With LAK on r2SCAN geometries, we obtain for an O atom (bonded to 1 Ga and 3 Zn; 3.34 Å from the defect) at interstitial H (charge -1; as H on metal; nearest metals Zn at 1.6 Å, Zn at 1.7 Å, Zn at 2.8 Å, Zn at 3.1 Å and Zn at 3.2 Å) in amorphous Ga-Zn oxide (Ga:Zn = 1:5) (remark: such values missed their lab check; a learned potential made the glass; usually not the lowest form at this charge; includes a lasting rearrangement of the glass; the sign means little, as η is near 1) a ¹⁷O QCC (C_Q) of -2.72 MHz.

Calculations on an O atom (bonded to 1 In, 1 Ga and 2 Zn; 3.84 Å from the defect) at an O vacancy (charge +2; the missing O was bonded to 1 In and 2 Zn; nearest metals Zn at 2.0 Å, In at 2.0 Å, Zn at 2.1 Å, Ga at 3.5 Å and In at 3.7 Å) in amorphous phase of In-Ga-Zn-O with 1:2:1 cation stoichiometry with r2SCAN meta-GGA (remark: such values missed their lab check; a learned potential made the glass; includes a lasting rearrangement of the glass) yield a ¹⁷O QCC (C_Q) of 1.04 MHz and an EFG asymmetry parameter η of 0.77.

Calculations on an O atom (bonded to 2 Ga and 1 Zn; 2.73 Å from the defect) at an O vacancy holding two H (charge +2; as one H on metal and a hydroxyl; the missing O was bonded to 2 Ga and 1 Zn; nearest metals Ga at 1.5 Å, Zn at 2.4 Å, Ga at 2.5 Å, Zn at 3.1 Å and Zn at 3.3 Å) in amorphous gallium-zinc oxide (1:1 Ga:Zn) with HSE06 on r2SCAN geometries (remark: such values missed their lab check; a learned potential made the glass) yield a ¹⁷O QCC (C_Q) of 4.54 MHz.

With r2SCAN with semicore states, we obtain for an O atom (bonded to 2 In and 2 Zn at 1.99 to 2.20 Å) in amorphous In-Zn oxide (In:Zn = 1:2) (defect-free, quenched sample 5) (remark: such values missed their lab check; a learned potential made the glass) a ¹⁷O QCC (C_Q) of -2.00 MHz.

With r2SCAN meta-GGA, we obtain for an O atom (bonded to 3 Ga; 3.01 Å from the defect) at an O vacancy holding one H (charge -1; as H on metal; the missing O was bonded to 4 Ga; nearest metals Ga at 1.4 Å, Ga at 1.8 Å, Ga at 2.3 Å, Ga at 2.5 Å and Ga at 3.3 Å) in amorphous indium-gallium oxide (1:5 In:Ga) (remark: such values missed their lab check; a learned potential made the glass; it may ionize in a larger cell; metals trap two of the electrons, and in HSE06 such forms are almost never as stable as charge +1) a ¹⁷O QCC (C_Q) of 4.95 MHz and an EFG asymmetry parameter η of 0.50.

With LAK on r2SCAN geometries, we obtain for an O atom (bonded to 3 Ga at 1.86 to 1.92 Å) in amorphous Ga-Zn oxide (Ga:Zn = 5:1) (defect-free, quenched sample 7) (remark: such values missed their lab check; a learned potential made the glass) a ¹⁷O QCC (C_Q) of 4.76 MHz.

With r2SCAN with semicore states, we obtain for an O atom (bonded to 2 In and 1 Ga at 1.86 to 2.12 Å) in amorphous indium-gallium oxide (3:1 In:Ga) (pristine structure from quench run 7) (remark: such values missed their lab check; a learned potential made the glass) a ¹⁷O QCC (C_Q) of 6.44 MHz.

With HSE06 on r2SCAN geometries, we obtain for an O atom (bonded to 3 In and 1 Ga; 3.66 Å from the defect) (the lower in coupling of 2 such) at an O vacancy (charge +2; the missing O was bonded to 4 In; nearest metals In at 2.2 Å, In at 2.6 Å, In at 2.7 Å, In at 3.1 Å and In at 3.6 Å) in amorphous In-Ga-Zn oxide (In:Ga:Zn = 3:1:1) (remark: such values missed their lab check; a learned potential made the glass) a ¹⁷O QCC (C_Q) of -2.36 MHz.